- silver zinc lead telluride Ag₂ZnPbTe₄ (I4̄): r2SCAN D(E) averaged from about 0.2 eV below to about 0.2 eV above E_F 0.134 states/eV per atom
- Sr₂Fe₂OSe₂F₂ (I4/mmm), at 4 GPa: r2SCAN V/N 16.4 Å³/atom
- copper zinc aluminum sulfide CuZn₂AlS₄ (I4̄): PBEsol static dielectric constant 9.0
- Ba2LaRuO6 (P-1): TPSSh (remark: not the ground state) computed band gap 1.46 eV
- KNa2Sb (R3m): WC V/N 35.9 Å³/atom
- NaLi3Cl2I2 (C2): LDA (remark: doubtful: it includes the strain energy of another functional's geometry) formation energy per atom -1.70 eV per atom
- lutetium cobalt iridium germanide LuCoIrGe₂ (I4̄m2), -1.5% biaxial strain in the (001) plane: r2SCAN+SOC D(E) averaged from about 0.2 eV below to about 0.2 eV above E_F 0.348 states/eV per atom, E(ε) − E(0) 6.342 meV/atom, mean in-plane stress (negative in compression) -4.306 GPa
- wurtzite CdS: PBEsol Tr(κ_L)/3 at 300 K 14.64 W/m·K, κ_L perpendicular to c at 300 K 14.52 W/m·K, c-axis component of the lattice thermal conductivity tensor at 300 K 14.87 W/m·K, isotropic average of the lattice thermal conductivity tensor at 300 K in the absence of isotopic disorder 15.41 W/m·K; vs lab value: thermal conductivity = 20 W/(m K) (300 K, approximate), thermal conductivity = 14 W/(m K) (greenockite, in the basal plane), thermal conductivity = 0.2 W/(cm K), or 20 W/(m K) (wurtzite, along c)